{"formula": "gas-phase ligand exchange MoH2Cp2 + Al(C2H5)3 → MoH(C2H5)Cp2 + AlH(C2H5)2", "xc": "ωB97X-D3(BJ)", "reacting Mo-H bond length in reactant 1 [Å]": 1.67, "Mayer bond order of the reacting Mo-H bond in the first reactant": 0.84, "Hirshfeld charge of Mo in the first reactant [e]": 0.35, "length of the reacting Al–C bond in the second reactant [Å]": 1.96, "MBO of the reacting Al–C bond in reactant 2": 1.03, "Hirshfeld charge of the aluminum atom in the second reactant [e]": 0.57}
{"formula": "gaseous PtHMe3", "case": "name: hydridotrimethylplatinum", "xc": "ωB97M-V without VV10//ωB97X-D3(BJ)", "remark": "not checked against measurements", "isotropic static electronic polarizability [Å3]": 12.7}
{"formula": "ZrO2 in the tetragonal P42/nmc phase with 3.12% germanium substitution on the cation sublattice", "case": "fully relaxed Zr31GeO64 supercell, one special quasi-random structure", "xc": "DFT (LDA)", "remark": "the same calculation in r2SCAN+rVV10 missed its lab check", "average clamped static dielectric constant": 34.7, "lowest principal low-frequency permittivity at constant strain, electronic plus ionic": 22.7, "intermediate principal value of the clamped static dielectric tensor": 40.5, "largest principal static relative permittivity ε^S": 40.9}
{"formula": "adsorbate-free Mo(110)", "case": "reaction AlMe2(OiPr) → AlMe(OiPr)* + Me* (dissociative adsorption), 1.12 nm² simulation cell", "xc": "RPBE//r²SCAN+rVV10", "remark": "not checked against measurements", "ΔE_rxn from the separated reactants to the product [eV]": -1.13, "E_rxn at the most stable site found (product vs. separated reactants) [eV]": -1.33}
{"formula": "O vacancy in amorphous In–Ga–Zn–O with a cation ratio In:Ga:Zn of 3:1:1", "case": "E_F − E_CBM = 0, Δμ = 0 with respect to ½O2", "xc": "DFT-HSE06", "remark": "a learned potential made the glass; not checked against measurements", "standard deviation across samples of the minimum formation energy over all sites, charge +2 [eV]": 0.36, "standard deviation across samples of the minimum formation energy over all sites, charge 0 [eV]": 0.14}
{"formula": "an isolated pair of neutral Mn and Se atoms", "case": "lowest electronic state found, relative to the separate atoms", "xc": "scalar-relativistic r²SCAN", "remark": "not checked against measurements", "two-body interaction energy at 1.2 Å separation [eV]": 42.11, "two-body interaction energy at 1.3 Å separation [eV]": 25.92, "two-body interaction energy at 1.4 Å separation [eV]": 15.31, "two-body interaction energy at 1.5 Å separation [eV]": 8.308, "two-body interaction energy at 1.6 Å separation [eV]": 3.686, "two-body interaction energy at 1.8 Å separation [eV]": -1.226}
{"formula": "polar orthorhombic (Pca21) HfO2 with Al on 12.5% of the cation sites and compensating vacancies on 3.12% of the O sites", "case": "fully relaxed, one Hf28Al4O62 special quasirandom structure (SQS), single-domain, x_1 along the long axis and x_3 along P, with P referenced to fluorite", "xc": "DFT (LDA)", "remark": "not checked against measurements; a more distorted form of the stress-free polar phase is lower", "piezoelectric strain coefficient d33,f of a laterally clamped film, along c [pm/V]": -5.83}
{"formula": "N(CH3)2(ads) on Mo3Si(110) with Si termination", "xc": "r²SCAN+rVV10//rev-vdW-DF2", "remark": "the same calculation in rev-vdW-DF2 missed its lab check", "E_form (ref. CH4(g), NH3(g), H2(g)) [eV]": 1.20}
{"formula": "gas-phase reaction ZnMe(SiMe3) → ZnMe + SiMe3", "xc": "ωB97M(2)//PBE0-D3(BJ)", "bond-breaking enthalpy at 298 K [kJ/mol]": 286.4}
{"formula": "Al0.75Sc0.25N (wurtzite), In content 8.33% of cation sites", "case": "fully relaxed Al32Sc12In4N48 supercell, one special quasi-random structure", "xc": "DFT-HSE06", "remark": "this method missed its lab check", "computed E_gap (counting any defect levels) [eV]": 4.4}
{"formula": "gaseous FeI2⁺", "case": "cation of: iron diiodide", "xc": "ωB97M-V//ωB97X-D3(BJ)", "remark": "a ground state's spin is unsure", "ground-state spin multiplicity (2S + 1)": 6}
{"formula": "amorphous HfO2 with 6.7 OH/nm²", "case": "tetrakis(dimethylamido)hafnium adsorbed on a full inhibitor layer of CF3COOH (bound by CF3COOH + OH* → C2O2F3* + H2O; 4.2 per nm²), less one molecule per cell,, 1.19 nm² periodic slab, gas held at 10 Pa", "xc": "transition-state theory on rev-vdW-DF2//r²SCAN+rVV10", "remark": "not checked against measurements; one patch of a glass that a learned potential made; with estimated vibrations", "log10 of the equilibrium fractional coverage by the intact molecule at 250 °C, ignoring reactions": -9.2}
{"formula": "Ga_i (within the layer) in free-standing single-layer GaSe", "xc": "rev-vdW-DF2", "equilibrium charge state at midgap [e]": 1}
{"formula": "bare Ru(0001)", "case": "Si atom (in ClSi; bonded to Cl, and to 3 Ru of the surface) of reacted Si2Cl6 (split into ClSi (on Ru), 3 × Cl (on Ru) and Cl2Si (on Ru)), coverage 0.99 per nm²", "xc": "r²SCAN ΔSCF on r²SCAN+rVV10 geometries", "remark": "not checked against measurements; other products may be lower", "binding-energy shift ΔE_B of the Si 2p3/2 level from that of Si bound to 3 Cl and one Si in gaseous Si2Cl6 after addition of the adsorbate-free surface's work function φ [eV]": -4.30, "initial-state component of the Si 2p3/2 binding-energy shift with respect to Si bonded to 3 Cl and another Si in the free Si2Cl6 molecule (vacuum-referenced by adding the adsorbate-free surface's work function) [eV]": -1.29, "screening contribution to the Si 2p3/2 binding energy shift with respect to Si bound to 3 Cl and Si in gaseous Si2Cl6 (adsorbate-free surface work function added) [eV]": -3.01}
{"formula": "[MoO2F4]²⁻ dianion in the aqueous phase", "case": "S = 0 state in an octahedral environment", "xc": "B3LYP-D4/C-PCM with 12 explicit outer waters", "average Mo–F bond length [Å]": 2.024, "average molybdenum–oxo bond length [Å]": 1.706, "total number of HBs donated to the outer solvating waters": 0.00, "n_HB accepted from outer-shell waters": 7}
{"formula": "YZnGa", "sg": "P63/mmc", "case": "r2SCAN structure", "xc": "r²SCAN+SOC + Boltzmann transport with a constant relaxation time", "remark": "the same calculation in r2SCAN missed its lab check on Hall coefficients for a constant mean free path; a component's sign depends on the scattering that is assumed", "initial slope dρ_H/dB of the ordinary Hall resistivity for B ∥ a at 295 K (negative if electron-like) [×10⁻¹⁰ m³/C]": 2.42, "low-field ordinary R_H (295 K, H ∥ c) [×10⁻¹⁰ m³/C]": 3.77, "direction-averaged ordinary low-field Hall coefficient R_H at 295 K (negative for electrons) [×10⁻¹⁰ m³/C]": 2.87}
{"formula": "Co2MoB4", "sg": "Immm", "case": "r2SCAN-relaxed structure, a < b < c", "xc": "r²SCAN+SOC", "ρ₀λ product along a (constant mean free path approximation) [×10⁻¹⁶ Ω m²]": 14.0, "ρλ along the b axis at constant λ [×10⁻¹⁶ Ω m²]": 11.3, "product of bulk resistivity and electron mean free path for current along c, with constant mean free path [×10⁻¹⁶ Ω m²]": 22.4, "ρλ (constant λ, from direction-averaged σ) [×10⁻¹⁶ Ω m²]": 14.7}
{"formula": "nonpolar orthorhombic Pbcn HfO2 co-doped with 3.12 cat.% Y and 3.12 cat.% Sc and charge-compensated by vacancies on 1.56% of the oxygen sites", "case": "fully relaxed Hf30YScO63 supercell, one special quasi-random structure", "xc": "r²SCAN+rVV10", "ECN of O": 2.9, "mean interatomic distance from O to its bonded neighbors [Å]": 2.082}
{"formula": "Cu (copper)", "sg": "Fm-3m", "case": "(111) cleavage with N occupying interstitial sites on the fracture plane, 4.52 N atoms/nm² (1 per 4 primitive surface cells), charge-neutral supercell, cleaved between atomic layers 2.06 Å apart", "xc": "RPBE on rescaled r²SCAN geometries", "remark": "not checked against measurements", "segregation energy per N atom from the bulk to the relaxed fracture surface (negative for an embrittler) [eV]": -0.68, "relative change in relaxed cleavage energy compared with the pristine crystal [%]": -20.9, "relaxed W_sep (total for the two surfaces) [J m⁻²]": 1.759}
{"formula": "N_O in low-density a-InGaZnO4 (4.75 g/cm³)", "case": "O site, defect-free cell: d(O–Ga) = 1.88 Å, d(O–Zn) = 2.01 Å, d(O–In) = 2.26, 2.45 Å", "xc": "DFT-r2SCAN", "remark": "a learned potential made the glass; not checked against measurements, and a related check on crystals missed; one site in one model", "energy of reaction of ½N2 with the oxygen vacancy of charge 0 to give a filled site of charge -1 (Fermi level at the bottom of the conduction band, negative if energetically favourable) [eV]": -0.63, "energy of reaction of ½N2 with the oxygen vacancy of charge +2 to give a filled site of charge -1 (Fermi level at the bottom of the conduction band, negative if energetically favourable) [eV]": -0.39}
{"formula": "Al (aluminum)", "sg": "Fm-3m", "case": "Mn-F complex (substitutional Mn and off-center substitutional F on two Al sites), separated by 3.32 Å, their lattice sites by 2.82 Å, 1 host atom adjacent to both, 3 Al around F, 108-site supercell", "xc": "DFT-r2SCAN", "d_min(F-Al) [Å]": 1.94, "offset Δr(F) from the lattice site [Å]": 1.54}
{"formula": "W-site B in amorphous W2N", "case": "mean value over the sites sampled", "xc": "PBEsol on r²SCAN geometries", "remark": "not checked against measurements; a learned potential made the glass; some hops differ from the host atom's; only 1 site gave a value; sites were chosen for an easy hop of the host's atom", "dopant–vacancy pair binding energy, adjacent W vacancy, positive if attractive [eV]": 0.11, "activation energy of the vacancy hop relative to that of W itself (difference in barriers minus vacancy binding) [eV]": -0.04}
{"formula": "SiBrCl(a) → SiCl(a) + Br(a) step on the C49-TiSi2(021) slab terminated by Si (bulk cell with a < c < b)", "xc": "optB88-vdW//rev-vdW-DF2", "remark": "not checked against measurements", "ΔE of reaction with adsorbates at infinite separation [eV]": -0.67}
{"formula": "neutral Sn atom interacting with a neutral La atom in vacuum", "case": "lowest-energy state found, separate α and β spatial orbitals", "xc": "scalar-relativistic r²SCAN", "⟨S**2⟩ at r = 0.8 Å": 3.76, "⟨S**2⟩ at r = 0.9 Å": 8.76, "⟨S**2⟩ at r = 1 Å": 0.75, "⟨S**2⟩ at r = 1.1 Å": 0.76, "⟨S**2⟩ at r = 1.2 Å": 0.76, "⟨S**2⟩ at r = 1.3 Å": 0.76}